[r2SCAN+rVV10] palladium iridium telluride Pd₂IrTe₆ (C2/m): states at Fermi level with spin-orbit coupling = 0.40 per eV per atom
[r2SCAN meta-GGA] Sr2Pt5Si4 (Fmmm): states at Fermi level with spin-orbit coupling = 0.44 per eV per atom
[r2SCAN meta-GGA] Pd-Ag-Sn compound Pd₂AgSn (Fm3̄m): states at Fermi level with spin-orbit coupling = 0.36 per eV per atom
[r2SCAN meta-GGA] ThCu4Au (F-43m): states at Fermi level with spin-orbit coupling = 0.51 per eV per atom
[r2SCAN meta-GGA] Ag-Au-Al compound Ag₃Au₄Al (P4/mmm): states at Fermi level with spin-orbit coupling = 0.26 per eV per atom
[r2SCAN meta-GGA] SrNi₄SbAs₂ (P4/mmm): states at Fermi level with spin-orbit coupling = 0.70 per eV per atom
[r2SCAN meta-GGA] Hf-Fe-Pd compound Hf₄Fe₃Pd (Pmmm): states at Fermi level with spin-orbit coupling = 0.54 per eV per atom
[r2SCAN meta-GGA] Au5Ga4 (I4/m): states at Fermi level with spin-orbit coupling = 0.34 per eV per atom